ordered Sn1.5Ge0.5SiN4 [No. 6], (001) in-plane biaxial strain of -3.6%, no out-of-plane cell relaxation | PBE+D3 | CBM effective mass: 0.26 mₑ
AlCl2 (aluminium dichloride) [No. 52] | DFT (PBEsol) | theoretical lowest direct band-gap energy E_dir: 3.319 eV
PbF4 (lead(IV) fluoride) [No. 139], under 4 GPa | r²SCAN+D3(BJ) | theoretical lowest direct band-gap energy E_dir: 2.335 eV
copper cadmium titanium sulfide (Cu2CdTiS4) [No. 121], -1.5% equibiaxial strain in (110) | PET-MAD-S 1.6 (machine-learned potential) | wavenumber of the lowest-lying optical phonon at the Brillouin zone centre (negative if imaginary): 56.18 cm^-1
Al3SbAs2 [I-4m2] | GW (G₀W₀@PBE) | theoretical energy band gap: 1.77 eV
α-anhydrous magnesium sulfate, -0.5% equibiaxial strain in (001) | r2SCAN meta-GGA | theoretical lowest direct band-gap energy E_dir: 6.769 eV
TlTaS3 [Pnma], +0.75% uniaxial strain along [100] | PET-OMat-S (machine-learned potential) | strain energy per atom: 0.131 meV atom⁻¹ | uniaxial stress (tension positive): 0.176 GPa
gallium aluminum nitride (Ga2AlN3) [No. 156] | DFT (PBE) | a: 3.188 Å | cell length c: 15.52 Å | calculated density: 5.068 g cm⁻³ | average nearest-neighbour interatomic distance: 1.936 Å | shortest Ga–X distance (X in the first shell): 1.953 Å | longest Ga–neighbour distance in the first coordination sphere: 1.985 Å
Ag2H6O10SSe [No. 1], at the lattice parameters of Na2H6SeSO10 | rev-vdW-DF2 | CBM effective mass: 0.59 mₑ
Bi2SeTe2 [No. 166], (0001) in-plane biaxial strain of -4.5%, no out-of-plane cell relaxation | SevenNet-0+D3(BJ) (machine-learned potential) | wavenumber of the lowest-lying optical phonon at the Brillouin zone centre (negative if imaginary): 45.71 cm^-1
NiPS3 (nickel hexathiohypodiphosphate) [No. 12], +1.5% equibiaxial strain in (001) | rVV10 | magnetic moment: 0.00 μB/atom
PdS2 (palladium disulfide) [No. 61] | optB86b-vdW | DOS within ~0.4 eV of EF: 0.222 states/eV per atom